First-principles data

Task: estimate the DFT-r2SCAN result for FeCu3 in R-3m.
Answer: average QTAIM atomic volume of Fe 11.6 Å^3 and average QTAIM atomic volume of Cu 11.6 Å^3

Task: estimate the DFT-r2SCAN result for Y2Hf2O5Se2 in I4/mmm.
Answer: average QTAIM atomic volume of Y 13.5 Å^3, average QTAIM atomic volume of Hf 10.9 Å^3, average QTAIM atomic volume of O 16.1 Å^3 and average QTAIM atomic volume of Se 28.2 Å^3

Q: What does DFT-r2SCAN give for Al<sub>3</sub>Rh<sub>2</sub>Y in P6/mmm, hexagonal?
A: The average QTAIM atomic volume of Y is 16.0 Å^3, the average QTAIM atomic volume of Rh is 28.1 Å^3 and the average QTAIM atomic volume of Al is 9.9 Å^3.

Q: What does DFT-r2SCAN give for Cr2AlB2 in P4/mbm?
A: The average QTAIM atomic volume of Cr is 10.0 Å^3, the average QTAIM atomic volume of Al is 4.3 Å^3 and the average QTAIM atomic volume of B is 10.5 Å^3.

Task: estimate the DFT-r2SCAN result for Cm<sub>4</sub>Zr<sub>3</sub>TiO<sub>14</sub> in R-3m, rhombohedral.
Answer: average Bader volume of Cm 17.0 Å^3, average QTAIM atomic volume of Zr 10.1 Å^3, average QTAIM atomic volume of Ti 7.0 Å^3 and average QTAIM atomic volume of O 13.6 Å^3

Q: What does DFT-r2SCAN give for Pt<sub>2</sub>Fe<sub>3</sub> in Fdd2, orthorhombic?
A: The average QTAIM atomic volume of Fe is 10.6 Å^3 and the average QTAIM atomic volume of Pt is 18.6 Å^3.

Q: What does r2SCAN+U give for CsNpP<sub>2</sub>O<sub>8</sub> in P-3, trigonal?
A: The average QTAIM atomic volume of Cs is 38.0 Å^3, the average QTAIM atomic volume of Np is 15.2 Å^3, the average QTAIM atomic volume of P is 3.0 Å^3 and the average QTAIM atomic volume of O is 17.6 Å^3.

Q: What does r2SCAN+U give for PuRb<sub>2</sub>F<sub>6</sub> in P-3m1, trigonal?
A: The average QTAIM atomic volume of Rb is 25.5 Å^3, the average QTAIM atomic volume of Pu is 16.3 Å^3 and the average QTAIM atomic volume of F is 16.4 Å^3.

Q: What does DFT-r2SCAN give for Pt<sub>3</sub>MnSr<sub>2</sub>Ge<sub>4</sub> in P-4m2, tetragonal?
A: The average QTAIM atomic volume of Sr is 17.8 Å^3, the average QTAIM atomic volume of Mn is 14.5 Å^3, the average QTAIM atomic volume of Pt is 25.0 Å^3 and the average QTAIM atomic volume of Ge is 18.2 Å^3.

Q: What does DFT-r2SCAN give for AlAuV<sub>2</sub> in P4/mmm, tetragonal?
A: The average QTAIM atomic volume of V is 12.1 Å^3, the average QTAIM atomic volume of Au is 25.5 Å^3 and the average QTAIM atomic volume of Al is 10.2 Å^3.

Q: What does DFT-r2SCAN give for Gd<sub>3</sub>La<sub>13</sub>O<sub>24</sub> in C2, monoclinic?
A: The average QTAIM atomic volume of La is 20.0 Å^3, the average QTAIM atomic volume of Gd is 15.9 Å^3 and the average QTAIM atomic volume of O is 17.0 Å^3.

Task: estimate the DFT-r2SCAN result for Ti<sub>8</sub>O<sub>2</sub>N<sub>3</sub> in C2/m, monoclinic.
Answer: average QTAIM atomic volume of Ti 11.8 Å^3, average QTAIM atomic volume of O 10.2 Å^3 and average QTAIM atomic volume of N 11.3 Å^3

Q: What does DFT-r2SCAN give for In<sub>4</sub>PdLa<sub>5</sub> in P4/mmm, tetragonal?
A: The average QTAIM atomic volume of La is 25.4 Å^3, the average QTAIM atomic volume of Pd is 27.7 Å^3 and the average QTAIM atomic volume of In is 35.2 Å^3.

Q: What does DFT-r2SCAN give for PtPdLi<sub>2</sub>H<sub>6</sub> in R-3, rhombohedral?
A: The average QTAIM atomic volume of Li is 3.9 Å^3, the average QTAIM atomic volume of Pd is 20.3 Å^3, the average QTAIM atomic volume of Pt is 22.7 Å^3 and the average QTAIM atomic volume of H is 5.8 Å^3.

Task: estimate the DFT-r2SCAN result for tetragonal Ge2 Ir1 La1 Rh1 in I-4m2, No. 119.
Answer: average QTAIM atomic volume of La 21.0 Å^3, average QTAIM atomic volume of Rh 18.3 Å^3, average QTAIM atomic volume of Ir 21.2 Å^3 and average QTAIM atomic volume of Ge 16.5 Å^3

Q: What does DFT-r2SCAN give for Y4Ni3Ge12 in Pmm2?
A: The average QTAIM atomic volume of Y is 15.5 Å^3, the average QTAIM atomic volume of Ni is 14.2 Å^3 and the average QTAIM atomic volume of Ge is 20.5 Å^3.

Task: estimate the DFT-r2SCAN result for In<sub>9</sub>Pd<sub>2</sub>Ba in P6/mmm, hexagonal.
Answer: average QTAIM atomic volume of Ba 32.3 Å^3, average QTAIM atomic volume of Pd 20.7 Å^3 and average QTAIM atomic volume of In 26.0 Å^3

Q: What does r2SCAN+U give for FeCoP<sub>4</sub>O<sub>12</sub> in C2/c, monoclinic?
A: The average QTAIM atomic volume of Co is 9.0 Å^3, the average QTAIM atomic volume of Fe is 9.7 Å^3, the average QTAIM atomic volume of P is 2.8 Å^3 and the average QTAIM atomic volume of O is 15.5 Å^3.

Task: estimate the DFT-r2SCAN result for LuCaNa<sub>2</sub>F<sub>8</sub> in I-4m2, tetragonal.
Answer: average QTAIM atomic volume of Na 7.9 Å^3, average QTAIM atomic volume of Ca 11.2 Å^3, average QTAIM atomic volume of Lu 11.0 Å^3 and average QTAIM atomic volume of F 14.5 Å^3

Q: What does r2SCAN+rVV10 give for Al<sub>2</sub>Na<sub>2</sub>Te<sub>3</sub>S in C2, monoclinic?
A: The average QTAIM atomic volume of Na is 10.9 Å^3, the average QTAIM atomic volume of Al is 7.3 Å^3, the average QTAIM atomic volume of Te is 54.1 Å^3 and the average QTAIM atomic volume of S is 39.2 Å^3.

Q: What does r2SCAN+rVV10 give for SnBaSiSe<sub>4</sub> in P2<sub>1</sub>/m, monoclinic?
A: The average QTAIM atomic volume of Ba is 27.9 Å^3, the average QTAIM atomic volume of Sn is 24.6 Å^3, the average QTAIM atomic volume of Si is 7.7 Å^3 and the average QTAIM atomic volume of Se is 35.0 Å^3.

Task: estimate the r2SCAN+rVV10 result for C<sub>5</sub>H<sub>4</sub>O<sub>2</sub>S<sub>3</sub> in P2<sub>1</sub>/c, monoclinic.
Answer: average QTAIM atomic volume of C 8.4 Å^3, average QTAIM atomic volume of H 6.2 Å^3, average QTAIM atomic volume of O 13.5 Å^3 and average QTAIM atomic volume of S 25.7 Å^3

Q: What does DFT-r2SCAN give for CoCr<sub>3</sub>N in Cmcm, orthorhombic?
A: The average QTAIM atomic volume of Cr is 10.5 Å^3, the average QTAIM atomic volume of Co is 14.4 Å^3 and the average QTAIM atomic volume of N is 9.2 Å^3.

Q: What does DFT-r2SCAN give for ZnNa<sub>2</sub>S<sub>2</sub> in Ibam, orthorhombic?
A: The average QTAIM atomic volume of Na is 9.9 Å^3, the average QTAIM atomic volume of Zn is 12.6 Å^3 and the average QTAIM atomic volume of S is 35.9 Å^3.

Q: What does r2SCAN+rVV10 give for CeLiRbCl<sub>6</sub> in P-31c, trigonal?
A: The average QTAIM atomic volume of Rb is 28.8 Å^3, the average QTAIM atomic volume of Li is 3.7 Å^3, the average QTAIM atomic volume of Ce is 17.6 Å^3 and the average QTAIM atomic volume of Cl is 35.0 Å^3.

Q: What does DFT-r2SCAN give for ordered Mg<sub>0.5</sub>Cd<sub>0.5</sub>S in P1, triclinic?
A: The average QTAIM atomic volume of Mg is 6.5 Å^3, the average QTAIM atomic volume of Cd is 19.8 Å^3 and the average QTAIM atomic volume of S is 33.2 Å^3.

Q: What does DFT-r2SCAN give for PtPdNiMn in Pmmm, orthorhombic?
A: The average QTAIM atomic volume of Mn is 10.0 Å^3, the average QTAIM atomic volume of Ni is 11.2 Å^3, the average QTAIM atomic volume of Pd is 15.5 Å^3 and the average QTAIM atomic volume of Pt is 18.3 Å^3.

Task: estimate the DFT-r2SCAN result for In<sub>6</sub>AuBa in P4/mmm, tetragonal.
Answer: average QTAIM atomic volume of Ba 29.8 Å^3, average QTAIM atomic volume of Au 26.9 Å^3 and average QTAIM atomic volume of In 27.2 Å^3

Q: What does DFT-r2SCAN give for Zn<sub>2</sub>Ir<sub>2</sub>Co<sub>2</sub>TaTi in P-4m2, tetragonal?
A: The average QTAIM atomic volume of Ti is 9.0 Å^3, the average QTAIM atomic volume of Ta is 12.5 Å^3, the average QTAIM atomic volume of Co is 12.6 Å^3, the average QTAIM atomic volume of Ir is 20.5 Å^3 and the average QTAIM atomic volume of Zn is 11.0 Å^3.

Q: What does r2SCAN+rVV10 give for BaSrPbCl6 in P-31c?
A: The average QTAIM atomic volume of Ba is 28.4 Å^3, the average QTAIM atomic volume of Sr is 18.8 Å^3, the average QTAIM atomic volume of Pb is 24.2 Å^3 and the average QTAIM atomic volume of Cl is 37.8 Å^3.

Q: What does DFT-r2SCAN give for BaSc<sub>3</sub>B<sub>4</sub>O<sub>12</sub> in R32, rhombohedral?
A: The average QTAIM atomic volume of Ba is 22.3 Å^3, the average QTAIM atomic volume of Sc is 8.5 Å^3, the average QTAIM atomic volume of B is 1.5 Å^3 and the average QTAIM atomic volume of O is 14.9 Å^3.

Q: What does DFT-r2SCAN give for ZnCu<sub>4</sub>Zr<sub>5</sub> in P4/mmm, tetragonal?
A: The average QTAIM atomic volume of Zr is 16.0 Å^3, the average QTAIM atomic volume of Cu is 18.9 Å^3 and the average QTAIM atomic volume of Zn is 19.5 Å^3.